Simulation summary

| formula | case | theory | remark | result |
|---|---|---|---|---|
| RuH(PF$_{3}$)* → RuH* + PF$_{3}$* step on ruthenium/silicon-terminated CsCl-type RuSi(110) | - | rev-vdW-DF2 | this method missed its lab check | activation barrier from the adsorbed reactant 1.08 eV |
| TiN(111), with a full layer of O in the places of the next N, and H on one O in three, carrying the product of Mo(CO)6 → Mo(CO)5* + CO | reaction Mo(CO)5* + H2 → Mo(CO)4(H2)* + CO, lateral cell area: 0.93 nm² | rev-vdW-DF2//r2SCAN+rVV10 | not checked against measurements; the ligand could probably leave far faster unaided; the precursor's own reaction is doubtful; the saddle may be that of another motion | activation barrier (from the adsorbed state) 1.19 eV; transition-state energy (relative to the separated reactants) 1.08 eV |